Co2Hf3Ge4 (cobalt hafnium germanide) in C2/m, (010) face, 7.9 Å film by LDA → theoretical band gap 0.00 eV
In2SSe in P6_3mc, isolated sheet, 4 layers by MS-B86bl → electron affinity 4.33 eV
Be17Hf2 in R-3m by rVV10 → density of states within about 0.4 eV of the Fermi level 0.157 states/eV per atom
Mg4Zn4S5Te3 in P3m1 by HSE06 → lattice constant a 4.111 Å, lattice constant c 27.12 Å
SnS2 (tin sulfide) in C2/m, Bi_S, 1 in 24 by N12-SX → theoretical widest gap near the Fermi level 1.436 eV, theoretical gap between filled and empty levels 1.436 eV, net spin moment of the cell 1 μB, largest spin moment on one atom 0.444 μB; vs observed: SnS2 (P-3m1): band gap 2.1 eV (n-type)
Zn3S2Te in P63mc, (10-10) surface, 3.4 Å film by HSE03+SOC → theoretical band gap 1.84 eV
Ba3Cu2Fe2O5Se2 in I4/mmm, neutral Fe_Cu, 28-atom cell, from the pure elements by BEEF-vdW (remark: not the ground state; doubtful: it includes the strain energy of another functional's geometry) → formation energy 0.56 eV
Ca-Mg-Pt compound Ca2MgPt2, film, in (100) orientation,, about 9 Å thick by HSE06 → theoretical band gap 0.00 eV
CaSb2F12 in P-1, sheet, 2 layers by rVV10 → ionization energy 10.81 eV
Co2Al5 in P63/mmc, Sn substituting for Al (next to 10 Al and 3 Co), 1 in 20 by HSE06 → density of states within about 0.4 eV of the Fermi level 0.190 states/eV per atom
CaAl2O4 (calcium aluminum oxide) in P2_1/m, Nb_Al (site 2 of 2), 1 in 8 by PBEsol+SOC (remark: doubtful: differences from other cells or methods may come from unequal k-meshes, smearings or other settings) → largest spin moment on one atom 1.248 μB
KLi2As (potassium lithium arsenide) in R-3m, (11-20) face, 11.0 Å film by r2SCAN → surface energy 0.69 J/m²
Ba2BrCIN2 in Cm, neutral V_Ba (site 2 of 2), 28-atom cell by PBEsol → mean outward shift of the defect site's first shell of neighbours 0.616 Å, largest shift of a host atom 0.946 Å
fluorite-type In2Pt, Co_Pt, 1 in 8 by HSE06 → substitution energy 2.84 eV
Hf-Fe-Al compound HfFe2Al in Immm by r2SCAN (remark: doubtful: the cells may be in different spin or electronic states, so their differences needn't come from the stated change) → density of states within about 0.4 eV of the Fermi level 0.871 states/eV per atom, spin polarisation near the Fermi level -78.95 %, largest spin moment on one atom 0.624 μB
Rh-In compound RhIn3 in Pnma by PBEsol → formation energy -0.30 eV per atom